Within HSE03, a 2D slab of ordered Sn0.75Ge0.25Se2 [P-3m1] (1-layer slab) is found to have a theoretical direct band gap of 0.982 eV.

A 2D slab of MoSTe [R3m] (1-layer slab) was studied in HSEsol, where its theoretical direct band gap equals 2.093 eV.